Crystal; Case; Functional; Remark; Quadrupole coupling C_Q of ⁶⁷Zn [MHz]; Field-gradient asymmetry η
amorphous Ga-Zn mixed oxide with a molar Ga-to-Zn ratio of 2:1; "Zn atom (bonded to 4 O; 3.60 Å from the defect) at an O vacancy holding two H (charge 0; as two H on metals; the missing O was bonded to 2 Ga and 2 Zn; nearest metals Ga at 2.2 Å, Ga at 2.4 Å, Zn at 2.5 Å, Zn at 2.6 Å and Ga at 3.6 Å)"; r2SCAN; "such values missed their lab check; a learned potential made the glass"; 25.6; 0.48